Computed values

BaCu$_{2}$GeS$_{4}$ (P3$_{1}$21)
functional: r2SCAN meta-GGA
ω$_{LO}$,max: 401 1/cm

Y2GaSbO7 (Imma)
functional: r2SCAN meta-GGA
Y RMS displacement per axis at 298 K: 0.079 Å
Ga RMS displacement per axis at 298 K: 0.060 Å
Sb RMS displacement per axis at 298 K: 0.049 Å
O RMS displacement per axis at 298 K: 0.073 Å